Simulation summary

IrAlCoCu in P3m1
functional: PBEsol
calculated band gap: 0.00 eV

Lu₃CuSiSe₇ in P6₃
functional: PBE0
calculated smallest direct gap: 3.297 eV

Fe₇Ni in Pmmm, ε_biax = -1.5% in the (001) plane
functional: HSE06
magnetic moment: 2.66 μB per atom

WPt7 in Fm-3m
functional: HSE06
density of states within about 0.2 eV of the Fermi level: 1.010 states/eV per atom
shear modulus (Hill average): 67.53 GPa
Young's modulus (Hill average): 188.1 GPa
elastic constant C11: 344.7 GPa
elastic constant C12: 266.5 GPa
elastic constant C44: 97.33 GPa

Ca₂NbO₄ in I4/mmm
functional: WC
remark: doubtful: it includes the strain energy of another functional's geometry
formation energy: -2.85 eV per atom

BaZnBiH in P3m1
functional: PBEsol
remark: without LO-TO splitting
highest zone-center phonon: 1212 cm⁻¹

C₄H₆N₄O₃S₂ in P1̄, ε_biax = -1% in the (100) plane
functional: r2SCAN+D3(BJ)
remark: doubtful
electron effective mass: 3.20 electron masses

CaMg5As4 in P-3m1, +1% biaxial strain in the (0001) plane
functional: PBEsol
volume: 22.3 Å³ per atom

CsLuZnF₆ in P312
functional: MGGAC
remark: doubtful
hole mass (harmonic mean over directions): 9.270 m_e

Fe₄Co₄PtNi in Amm2, P = 15 GPa
functional: r2SCAN
calculated band gap: 0.00 eV

CoAg₂Cu in P4/mmm
functional: SevenNet-0 (machine-learned potential)
lowest optical phonon at the zone centre (negative if imaginary): 62.99 cm⁻¹

WPd6Au2 in C2/m
functional: MACE-MPA-0 (machine-learned potential)
bulk modulus: 178 GPa